Simulation summary

crystal & space group & case & method & remark & result \\
\hline
β-AgAlO$_{2}$ & - & - & r2SCAN & - & optical transition energy (median) 8.410 eV \\
4H-SnS$_{2}$ & - & - & mTASK & - & optical transition energy (median) 7.298 eV \\
Cu$_{2}$HgGeS$_{4}$ & Pmn2$_{1}$ & P = 12 GPa & r²SCAN-L & - & optical transition energy (median) 4.836 eV \\
CO$_{2}$ & P4$_{2}$/mnm & P = 2 GPa & DSH & doubtful: the result may have an error that comes from the set-up or the analysis & optical transition energy (median) 15.26 eV \\
Mg3Al2P4 & C2/c & - & PBEsol & - & optical transition energy (median) 4.186 eV \\
AuInS$_{2}$ & Pna2$_{1}$ & - & mTASK & - & optical transition energy (median) 6.606 eV \\
CaWO$_{4}$ & I4$_{1}$/a & shear strain of +4.5% between the [110] and [001] directions & PBEsol & - & optical transition energy (median) 8.027 eV; E(ε) − E(0) 2.275 meV per atom; shear stress component 1.237 GPa \\
beta-SnS & - & +0.8% uniaxial strain parallel to [010] & LDA & - & optical transition energy (median) 2.423 eV \\
Sr$_{2}$HgGe & Fm$\bar{3}$m & - & TASK & - & optical transition energy (median) 1.063 eV \\
In3PAsSb & Pm & -3.6% uniaxial strain along [100], other dimensions held & SCAN & - & optical transition energy (median) 3.456 eV \\
CaSn$_{2}$S$_{3}$ & P$\bar{3}$m1 & P = 1.5 GPa & PBEsol & - & optical transition energy (median) 3.187 eV \\
chalcopyrite AgGaS$_{2}$ & I$\bar{4}$2d & - & r2SCAN & - & optical transition energy (median) 6.096 eV \\
Sr$_{2}$CuInO$_{3}$S & P4/nmm & - & vdW-DF-cx & - & optical transition energy (median) 6.087 eV \\
Rb$_{2}$Ag$_{2}$ZrSe$_{4}$ & C222 & P = 1 GPa & LAK & - & optical transition energy (median) 5.614 eV \\
Al$_{2}$SeSCl$_{2}$ & Pm & - & r²SCAN+D4 & - & optical transition energy (median) 8.090 eV \\
Cs$_{5}$AuO$_{2}$Te & P4/mmm & -0.75% uniaxial strain parallel to [001] & PBEsol & - & optical transition energy (median) 5.451 eV; E(ε) − E(0) 0.295 meV per atom; uniaxial stress (+ tensile, − compressive) -0.311 GPa \\
CsAg$_{2}$CdF$_{5}$ & Immm & - & PBEsol & - & optical transition energy (median) 9.359 eV \\
beta-AgGaO$_{2}$ & - & - & mBJ & - & optical transition energy (median) 10.07 eV \\
BaZn$_{2}$As$_{2}$ & P$\bar{3}$m1 & -1% biaxial strain parallel to (0001) & r²SCAN-L & - & optical transition energy (median) 3.363 eV; E(ε) − E(0) 0.841 meV per atom; mean biaxial stress (tension positive) -1.227 GPa \\
trirutile ZnTa$_{2}$O$_{6}$ & - & +1.5% biaxial strain parallel to (100) & TPSS & - & optical transition energy (median) 6.388 eV \\
Mg$_{2}$CuGaSe$_{4}$ & I$\bar{4}$ & P = 2 GPa & PBEsol & - & optical transition energy (median) 5.138 eV \\
MgLa2PbO6 & R-3 & - & PBEsol & - & optical transition energy (median) 7.332 eV \\
NaAlW2O8 & P-3m1 & - & MS0 & - & optical transition energy (median) 8.498 eV \\
CaAsO$_{3}$ & R$\bar{3}$ & - & r2SCAN & - & optical transition energy (median) 6.756 eV \\